DFT results

- Nb2MoGaC2 (niobium molybdenum gallium carbide) (space group P63/mmc): r²SCAN incompressibility 218 GPa
- intermetallic YPt2Al (space group P63/mmc): r²SCAN incompressibility 137 GPa
- FeNi4 (space group Cmmm): r²SCAN incompressibility 212 GPa
- Mn8Si (manganese silicide) (space group Fmm2): r²SCAN incompressibility 84 GPa
- BiAlB2O6 (space group C2): r²SCAN incompressibility 29 GPa
- intermetallic Zr2Nb2Rh (space group I4/mmm): r²SCAN incompressibility 152 GPa
- intermetallic Ta2Mo (space group I4/mmm): r²SCAN incompressibility 223 GPa
- SrNiGe (strontium nickel germanide) (space group Pnma): r²SCAN incompressibility 52 GPa